DFT results

| Crystal | Space group | Case | Theory | Calculated band gap [eV] | experiment |
|---|---|---|---|---|---|
| hafnium oxide (HfO2) | Fm-3m | using the NpO2 cell parameters | r²SCAN-L | 3.4 | unstrained HfO2 (phase not stated): band gap = 5.68 eV |
| Ca3Al3Sn2NbO14 | P321 | - | DFT-HSE06 | 4.8 | - |
| magnesium zinc tin oxide (MgZnSnO4) | Cm | - | DFT-HSE06 | 3.6 | - |
| RbCN | Pmmn | - | DD-r²SCANH | 9.9 | - |
| W2MoSiC4 | P3m1 | -1% (0001) biaxial strain | DFT-PBEsol | 0.0 | - |
| Te | Pm-3m | at 6 GPa | DFT-PBEsol | 0.0 | Te (helical chains) at ambient pressure: band gap = 0.33 eV |
| Li2SrPH | Cmcm | - | GW (G0W0 from HSE06) | 2.8 | - |
| In4S2Se3Te | Pm | - | HSE06+D3(BJ) | 0.6 | - |